transition-state theory on RPBE gives one adsorbed Cu atom on a (0001)-oriented Co substrate compressed by 1.5% along both in-plane directions (remark: not checked against measurements; only a scale, as the barrier is under 3 kT) a rate per path of hopping in the easiest direction (25 °C) of 1.9e+11 s⁻¹, a rate per path of hopping in the easiest direction (100 °C) of 2.9e+11 s⁻¹, a rate per path of hopping in the easiest direction (250 °C) of 4.7e+11 s⁻¹ and a rate per path of hopping in the easiest direction (400 °C) of 6.2e+11 s⁻¹.
transition-state theory on RPBE with r2SCAN+rVV10's prefactor gives one adsorbed Ru atom on an Mo(211) substrate (remark: the same calculation in r2SCAN+rVV10 missed its lab check on barriers) a rate per path of hopping in the easiest direction (25 °C) of 670 s⁻¹, a rate per path of hopping in the easiest direction (100 °C) of 57000 s⁻¹, a rate per path of hopping in the easiest direction (250 °C) of 9e+06 s⁻¹ and a rate per path of hopping in the easiest direction (400 °C) of 1.5e+08 s⁻¹.
transition-state theory on r2SCAN+rVV10 gives an isolated Ir adatom on Cu(100) under 1.5% biaxial tensile strain (remark: not checked against measurements) a rate per path of hopping in the easiest direction (25 °C) of 6e-08 s⁻¹, a rate per path of hopping in the easiest direction (100 °C) of 0.00055 s⁻¹, a rate per path of hopping in the easiest direction (250 °C) of 18 s⁻¹ and a rate per path of hopping in the easiest direction (400 °C) of 5700 s⁻¹.
transition-state theory on r2SCAN+rVV10 predicts that a single Ag adatom on H/Ru(0001) (θ_H = 1 ML in fcc hollows) (remark: this method missed its lab check on barriers) has a rate per path of hopping in the easiest direction (25 °C) of 1.4e+08 s⁻¹, a rate per path of hopping in the easiest direction (100 °C) of 9e+08 s⁻¹, a rate per path of hopping in the easiest direction (250 °C) of 7.2e+09 s⁻¹ and a rate per path of hopping in the easiest direction (400 °C) of 2.3e+10 s⁻¹.
transition-state theory on r2SCAN+rVV10 predicts that a single Cu adatom on the Cu/W(110) surface alloy with 25% Cu in the top layer (remark: not checked against measurements; the added element's arrangement is assumed) has a rate per path of hopping in the easiest direction (25 °C) of 27000 s⁻¹, a rate per path of hopping in the easiest direction (100 °C) of 1.1e+06 s⁻¹, a rate per path of hopping in the easiest direction (250 °C) of 7.3e+07 s⁻¹ and a rate per path of hopping in the easiest direction (400 °C) of 7.5e+08 s⁻¹.
transition-state theory on r2SCAN+rVV10 with rev-vdW-DF2's prefactor gives H/TiN(111) (Ti-terminated, clean), single adatom (remark: this method missed its lab check on barriers; the program warned about an electronic state; the slab's magnetism may be an artefact) a rate per path of hopping in the easiest direction (25 °C) of 7e+06 s⁻¹, a rate per path of hopping in the easiest direction (100 °C) of 1.3e+08 s⁻¹, a rate per path of hopping in the easiest direction (250 °C) of 4e+09 s⁻¹ and a rate per path of hopping in the easiest direction (400 °C) of 2.7e+10 s⁻¹.
transition-state theory on r2SCAN+rVV10 gives one adsorbed Cu atom on an Ir(111) substrate (remark: this method missed its lab check on barriers; only a scale, as the barrier is under 3 kT) a rate per path of hopping in the easiest direction (400 °C) of 1.3e+11 s⁻¹.
transition-state theory on RPBE with PBEsol's prefactor gives an individual Rh ad-atom on Rh(111) whose topmost layer has one in four atoms replaced by Ir (remark: not checked against measurements; the added element's arrangement is assumed) a rate per path of hopping in the easiest direction (25 °C) of 200000 s⁻¹, a rate per path of hopping in the easiest direction (100 °C) of 5.3e+06 s⁻¹, a rate per path of hopping in the easiest direction (250 °C) of 2.2e+08 s⁻¹ and a rate per path of hopping in the easiest direction (400 °C) of 1.8e+09 s⁻¹.
transition-state theory on PBEsol predicts that a single Cu adatom on Ta(110) with Co in a quarter of its top layer (remark: not checked against measurements; the added element's arrangement is assumed) has a rate per path of hopping in the easiest direction (25 °C) of 15 s⁻¹, a rate per path of hopping in the easiest direction (100 °C) of 2700 s⁻¹, a rate per path of hopping in the easiest direction (250 °C) of 1e+06 s⁻¹ and a rate per path of hopping in the easiest direction (400 °C) of 2.6e+07 s⁻¹.
transition-state theory on PBEsol with r2SCAN+rVV10's prefactor predicts that a single Mo adatom on monolayer MoS2 under 3% of biaxial tension (remark: the same calculation in r2SCAN+rVV10 missed its lab check on barriers; assumes that the spin changes freely along the path) has a rate per path of hopping in the easiest direction (25 °C) of 1.8e-20 s⁻¹, a rate per path of hopping in the easiest direction (100 °C) of 9.8e-14 s⁻¹, a rate per path of hopping in the easiest direction (250 °C) of 4.6e-06 s⁻¹ and a rate per path of hopping in the easiest direction (400 °C) of 0.083 s⁻¹.
transition-state theory on r2SCAN+rVV10 gives a single Pt atom adsorbed on Pt(111) (remark: this method missed its lab check on barriers; the program warned about an electronic state) a rate per path of hopping in the easiest direction (25 °C) of 1e+06 s⁻¹, a rate per path of hopping in the easiest direction (100 °C) of 1.9e+07 s⁻¹, a rate per path of hopping in the easiest direction (250 °C) of 5.4e+08 s⁻¹ and a rate per path of hopping in the easiest direction (400 °C) of 3.5e+09 s⁻¹.
transition-state theory on RPBE with r2SCAN+rVV10's prefactor predicts that one adsorbed F atom on an Al(111) substrate (remark: the same calculation in r2SCAN+rVV10 missed its lab check on barriers) has a rate per path of hopping in the easiest direction (25 °C) of 3.2e+07 s⁻¹, a rate per path of hopping in the easiest direction (100 °C) of 3.1e+08 s⁻¹, a rate per path of hopping in the easiest direction (250 °C) of 4.2e+09 s⁻¹ and a rate per path of hopping in the easiest direction (400 °C) of 1.8e+10 s⁻¹.
transition-state theory on RPBE with rev-vdW-DF2's prefactor predicts that an isolated Zn adatom on clean Ta-terminated θ-TaN(0001) (remark: the same calculation in r2SCAN+rVV10 missed its lab check on barriers) has a rate per path of hopping in the easiest direction (25 °C) of 8.2e+08 s⁻¹, a rate per path of hopping in the easiest direction (100 °C) of 4.2e+09 s⁻¹, a rate per path of hopping in the easiest direction (250 °C) of 2.6e+10 s⁻¹ and a rate per path of hopping in the easiest direction (400 °C) of 7.3e+10 s⁻¹.
transition-state theory on r2SCAN+rVV10 gives a single Rh adatom on bare NiSi(010), in the setting Pnma, whose b is the shortest axis (remark: this method missed its lab check on barriers; probably depends on the cell's size; the thin slab distorts; the surface is metastable, as it has a lower form) a rate per path of hopping in the easiest direction (25 °C) of 7.4e-11 s⁻¹, a rate per path of hopping in the easiest direction (100 °C) of 2.8e-06 s⁻¹, a rate per path of hopping in the easiest direction (250 °C) of 0.47 s⁻¹ and a rate per path of hopping in the easiest direction (400 °C) of 370 s⁻¹.
transition-state theory on r2SCAN+rVV10 with rev-vdW-DF2's prefactor gives a single N adatom on bare β-Mo2N(001) (remark: this method missed its lab check on barriers; the slab's magnetism may be an artefact) a rate per path of hopping in the easiest direction (25 °C) of 1.2e-07 s⁻¹, a rate per path of hopping in the easiest direction (100 °C) of 0.0013 s⁻¹, a rate per path of hopping in the easiest direction (250 °C) of 47 s⁻¹ and a rate per path of hopping in the easiest direction (400 °C) of 16000 s⁻¹.
transition-state theory on PBEsol with r2SCAN+rVV10's prefactor predicts that a single Cu adatom on Nb(110) (remark: the same calculation in r2SCAN+rVV10 missed its lab check on barriers) has a rate per path of hopping in the easiest direction (25 °C) of 2.4e+07 s⁻¹, a rate per path of hopping in the easiest direction (100 °C) of 2.1e+08 s⁻¹, a rate per path of hopping in the easiest direction (250 °C) of 2.4e+09 s⁻¹ and a rate per path of hopping in the easiest direction (400 °C) of 9.5e+09 s⁻¹.